Simulation summary

compound, space group, system, method, remark, result
wurtzite zinc monoxide, -, "nearest-neighbor Cu_Zn–V_Zn pair, charge -2, spin 1/2, about Cs symmetry, nucleus: Zn with 4 O at 1.95 to 1.98 Å, 3.23 Å from the atom with the most spin, mean of 2 alike", PBEsol on HSE06 geometries, -, CQ(⁶⁷Zn) 4.03 MHz; N↑ − N↓ in the atom's Voronoi cell 0.000 electrons
InGaZnO₄ (indium gallium zinc oxide), #10, "point defect Au_Ga, Ga and Zn ordered in rows, charge +1, spin 1/2, about Cs symmetry, nucleus: Zn with 4 O at 1.95 to 2.00 Å, 2.0 Å from the atom with the most spin, mean of 2 alike", r2SCAN on HSE06 geometries, "the sign means little, as η is near 1", CQ(⁶⁷Zn) 9.31 MHz